Calculated properties

SnPb3Si (R3m) by DFT (LDA) -> density of states within about 0.2 eV of the Fermi level 0.196 states/eV per atom
V4CN3 (Pm-3m, #221), at 7.5 gigapascals by DFT-r2SCAN -> density of states within about 0.2 eV of the Fermi level 0.706 states/eV per atom, shear modulus (Hill average) 212.1 GPa, Young's modulus (Hill average) 533.1 GPa, elastic constant C11 747.8 GPa, elastic constant C12 174.7 GPa, elastic constant C44 173.1 GPa
TaWSi4 (C2/m, #12) by DFT-PBE -> density of states within about 0.2 eV of the Fermi level 0.239 states/eV per atom
NbMo2 (P-3m1, #164), +3.6% equibiaxial strain in (0001), other strain components zero by WC -> density of states within about 0.2 eV of the Fermi level 0.585 states/eV per atom, mean Fermi velocity 6.870 10⁵ m/s
Au2Ge2Se5 (P-3m1) by DFT-PBE (remark: doubtful) -> density of states within about 0.2 eV of the Fermi level 0.471 states/eV per atom
BiAs3Se2Te4 (Imm2, #44) by BLYP -> density of states within about 0.2 eV of the Fermi level 0.554 states/eV per atom
Fe6PtCu (P4/mmm, #123) by DFT-PBEsol -> density of states within about 0.2 eV of the Fermi level 1.220 states/eV per atom, spin polarisation near the Fermi level -21.26 %, largest spin moment on one atom 2.482 μB
ScNi5 (P6/mmm, #191) by DFT-r2SCAN -> density of states within about 0.2 eV of the Fermi level 0.759 states/eV per atom, spin polarisation near the Fermi level -53.54 %, largest spin moment on one atom 0.495 μB
ScNiO3 (P4mm, #99), at 1.5 gigapascals by PBE+D2 -> density of states within about 0.2 eV of the Fermi level 0.285 states/eV per atom
NbWTe4, atomically thin sheet, uniaxially strained in-plane by +3%, normal to a shortest lattice vector, remaining dimensions unchanged by PW91 -> density of states within about 0.2 eV of the Fermi level 0.687 states/eV per atom
RuNiAl3 (I4mm, #107), at 7.5 gigapascals by DFT-PBE -> density of states within about 0.2 eV of the Fermi level 0.314 states/eV per atom
IrCuAl (Fmmm, #69) by DFT-PBE -> density of states within about 0.2 eV of the Fermi level 0.422 states/eV per atom
CoPt2NiSi4 (Pm, #6), +2% uniaxial deformation along [001] by DFT-PBEsol -> density of states within about 0.2 eV of the Fermi level 0.260 states/eV per atom, energy relative to the unstrained cell 3.396 meV/atom, uniaxial stress, positive in tension 4.093 GPa
In (Pm-3m) by LDA+SOC -> density of states within about 0.2 eV of the Fermi level 0.535 states/eV per atom, mean Fermi velocity 13.37 10⁵ m/s
Ca3Pb (Pm-3m), +2% biaxial strain in the (110) plane, other dimensions held by DFT-r2SCAN (remark: doubtful: the average over energy may be far from the value at the Fermi level itself, and can even change the other way) -> density of states within about 0.2 eV of the Fermi level 0.463 states/eV per atom, mean Fermi velocity 1.421 10⁵ m/s
α-elemental thallium, at 4.5 gigapascals by DFT (LDA) -> density of states within about 0.2 eV of the Fermi level 0.406 states/eV per atom, mean Fermi velocity 11.80 10⁵ m/s, Drude plasma energy (mean over directions) 8.225 eV, Drude plasma energy (in the basal plane) 7.703 eV, Drude plasma energy (along c) 9.181 eV, resistivity times mean free path, ρλ (mean over directions) 10.04 10⁻¹⁶ Ω m²